DFT results

| Crystal | Space group | System | Functional | Remark | Result | expt. |
|---|---|---|---|---|---|---|
| MoSSe | P-3m1, #164 | 2D sheet, 3L | r²SCAN+rVV10 | doubtful | electron affinity 3.96 eV | - |
| alpha-iron | - | - | PBEsol | - | magnetic moment 2.14 μ_B/atom | saturation moment per atom 2.2 μB (bcc, 0 K) |
| ordered Au<sub>2</sub>As<sub>0.5</sub>P<sub>2.5</sub> | Cm, #8 | - | PET-OMat-S (machine-learned potential) | - | bulk elastic modulus 80 GPa | - |
| B1 magnesium telluride | - | neutral magnesium vacancy (V<sub>Mg</sub>), 54-atom simulation cell, Te-rich chemical potentials | PBE+D3 | doubtful: it includes the strain energy of another functional's geometry | E<sub>f</sub> 0.94 eV | - |
| zinc-blende GaN | F-43m | (110) surface, 6.4 Å film | PBE | doubtful: it includes the strain energy of another functional's geometry | γ<sub>surf</sub> 1.81 J/m^2 | - |
| NbMoW2Se8 | Pmm2 | - | r2SCAN | doubtful: it includes the strain energy of another functional's geometry | NbW<sub>3</sub>Se<sub>8</sub>–NbMo<sub>3</sub>Se<sub>8</sub> mixing energy (Pmm2 endmembers as reference) 1.324 meV/atom | - |
| ordered In<sub>0.5</sub>AlGa<sub>0.5</sub>O<sub>3</sub> | R3, #146 | - | PW91 | - | InGa<sub>3</sub>O<sub>6</sub>–InAl<sub>3</sub>O<sub>6</sub> mixing energy (R3 endmembers as reference) 0.866 meV/atom | - |
| In<sub>3</sub>NPAs | P3m1, #156 | - | LDA | doubtful: it includes the strain energy of another functional's geometry | formation enthalpy -0.02 eV atom⁻¹ | - |
| nickel monoaluminide | - | slab cut parallel to the (110) plane, about 12 Å thick, with copper in place of the outermost aluminum | LDA | - | work function φ 4.99 eV | - |
| sodium copper titanium sulfide (Na<sub>2</sub>CuTiS<sub>4</sub>) | P-6m2, #187 | - | PBEsol | - | bulk elastic modulus 44 GPa | - |
| ordered Hf<sub>0.5</sub>Zr<sub>0.5</sub>GeO<sub>4</sub> | C2, #5 | germanium-site gallium (Ga<sub>Ge</sub>) (site 1 of 2), 1 in every 4 substituted | r2SCAN | - | substitution energy E<sub>sub</sub> 1.69 eV | - |
| cadmium antimonide(010) slab | Pbca, #61 | 12.4 Å thick | LDA | - | electron affinity 4.15 eV | - |
| B<sub>3</sub>N<sub>2</sub>P(010) slab | Cm, #8 | 8.0 Å thick | PBE | - | average distance from each atom to its closest neighbor 1.483 Å; height difference between the highest and lowest nuclei in the film 7.467 Å; smallest interatomic separation 1.287 Å | - |
| ordered Ga<sub>0.8</sub>Al<sub>0.2</sub>Sb | Imm2, #44 | - | PET-MAD-S 1.6 (machine-learned potential) | - | Hill-averaged shear modulus G<sub>H</sub> 27.68 GPa; Hill-averaged Young's modulus 69.93 GPa; Poisson's ratio from the Hill-averaged bulk and shear moduli 0.263; hardness (Vickers, empirical estimate) 4.180 GPa; speed of sound (longitudinal, polycrystalline) 4.056 km s⁻¹; polycrystalline shear wave velocity 2.301 km s⁻¹ | - |
| PdNiGeSi(010) slab | P2<sub>1</sub>/m, #11 | 3.4 Å thick | PBEsol | - | average distance from each atom to its closest neighbor 2.231 Å; height difference between the highest and lowest nuclei in the film 2.080 Å; smallest interatomic separation 2.165 Å | - |
| α-lithium aluminate | - | aluminum-site lead (Pb<sub>Al</sub>), -0.75% (0001) biaxial strain ({111} of the parent cubic lattice), 1 out of 7 replaced | AM05 | - | net spin magnetization integrated over the cell 1 Bohr magnetons; largest local magnetic moment (spin contribution) 0.154 Bohr magnetons | - |
| PbCdSSe(11-20) slab | R3m, #160 | 10.6 Å thick | PBE0@PBE | - | VBM depth below vacuum 6.15 eV | - |
| tungsten titanium selenide (WTiSe<sub>4</sub>) | Pmma, #51 | - | PBE+rVV10L | - | DOS near E<sub>F</sub> (about ±0.4 eV) 0.541 states/eV per atom | - |
| titanium trichloride | - | titanium-site mercury (Hg<sub>Ti</sub>) in a sheet, 1 in every 8 substituted | PBE | - | electron affinity 5.37 eV | - |
| tantalum vanadium phosphide (TaVP<sub>2</sub>) | Imm2, #44 | (100) slab, 6.5 Å thick | vdW-DF | - | calculated E<sub>g</sub> 0.00 eV | - |
| Ca-Cu compound Ca<sub>2</sub>Cu | Pnma, #62 | (010) slab, 8.3 Å thick | PET-OMat-S (machine-learned potential) | - | γ<sub>surf</sub> 0.58 J/m^2 | - |
| tungsten mononitride | P6<sub>3</sub>mc, #186 | - | PBE | - | length of lattice vector a 2.918 Å; c 6.457 Å | - |
| PdNiSi2 | Pmn21 | (100) surface, 3.4 Å film | r2SCAN | doubtful: it includes the strain energy of another functional's geometry | γ<sub>surf</sub> 1.46 J/m^2 | - |
| ordered Ta<sub>0.5</sub>Nb<sub>1.5</sub>VN<sub>3</sub>(10-10) slab | P-62m, #189 | 4.3 Å thick | MS2 | doubtful: it includes the strain energy of another functional's geometry | γ<sub>surf</sub> 3.12 J/m^2 | - |
| tantalum vanadium nitride (TaVN<sub>2</sub>) | P-6m2, #187 | (11-20) slab, 7.1 Å thick | PBEsol | - | work function φ 4.17 eV | - |
| cadmium chloride | R-3m, #166 | 2D sheet, layer number N = 1 | revPBE+D3(BJ) | - | electron affinity 3.95 eV | - |
| GaAl3N4 | Pmc21 | neutral H interstitial, 32-atom cell, from the pure elements | r²SCAN+rVV10 | doubtful: it includes the strain energy of another functional's geometry | E<sub>f</sub> 3.32 eV | - |
| ordered In<sub>0.5</sub>Al<sub>0.5</sub>N(010) slab | Pmc2<sub>1</sub>, #26 | 5.8 Å thick | LDA | - | electron affinity 4.39 eV | - |
| ordered Ge<sub>0.7</sub>Si<sub>0.3</sub> | R3m, #160 | silicon-site manganese (Mn<sub>Si</sub>) (site 2 of 3), doped with 11.1% manganese | PBE | - | length of lattice vector a 4.015 Å; c 48.80 Å; average of the 4 shortest interatomic distances from the doping site 2.439 Å; change in average atomic volume 0.280 % | - |
| SnGe<sub>5</sub>Se<sub>2</sub>Te<sub>4</sub> | Cm, #8 | - | PBE | doubtful: it includes the strain energy of another functional's geometry | formation enthalpy -0.14 eV atom⁻¹ | - |
| Ni-Fe compound Ni<sub>3</sub>Fe | I4/mmm, #139 | (100) slab, 7.1 Å thick | PBE | - | work function φ 4.66 eV | - |
| titanium ruthenium oxide (TiRuO<sub>4</sub>) | Cmmm, #65 | - | PBEsol | - | DOS near E<sub>F</sub> (about ±0.4 eV) 0.552 states/eV per atom; spin polarization ratio near the Fermi energy -30.72 %; largest local magnetic moment (spin contribution) 0.811 Bohr magnetons | - |